Simulation summary

Q: What does r2SCAN give for U2RhC2 [I4/mmm]?
A: The mean ε2 over 800–2500 nm (interband only, no Drude term) is 36.

Task: estimate the r2SCAN result for Ag4Au3Ga2 [C2/m].
Answer: mean ε2 over 800–2500 nm (interband only, no Drude term) 48

Q: What does r2SCAN give for Au4Zn3Al [I4/mmm]?
A: The mean ε2 over 800–2500 nm (interband only, no Drude term) is 18.

Task: estimate the r2SCAN result for Ba2NiPtN [P4/mmm].
Answer: mean ε2 over 800–2500 nm (interband only, no Drude term) 12

Task: estimate the r2SCAN result for AmZnSbO [P4/nmm].
Answer: mean ε2 over 800–2500 nm (interband only, no Drude term) 11

Task: estimate the r2SCAN result for CaZr4Zn5 [P4/mmm].
Answer: mean ε2 over 800–2500 nm (interband only, no Drude term) 33

Q: What does r2SCAN give for Sc3NiAl2 [P4/mmm]?
A: The mean ε2 over 800–2500 nm (interband only, no Drude term) is 30.

Task: estimate the r²SCAN+rVV10 result for SrFeB [P4/nmm].
Answer: mean ε2 over 800–2500 nm (interband only, no Drude term) 18

Q: What does r2SCAN give for TiNbRu [Cmcm]?
A: The mean ε2 over 800–2500 nm (interband only, no Drude term) is 35.

Q: What does r2SCAN give for TiGeAs [P4/nmm]?
A: The mean ε2 over 800–2500 nm (interband only, no Drude term) is 17.

Task: estimate the r²SCAN+rVV10 result for LaPd2Bi2 [P21/m].
Answer: mean ε2 over 800–2500 nm (interband only, no Drude term) 32

Task: estimate the r2SCAN result for LaIrCuGe2 [I-4m2].
Answer: mean ε2 over 800–2500 nm (interband only, no Drude term) 30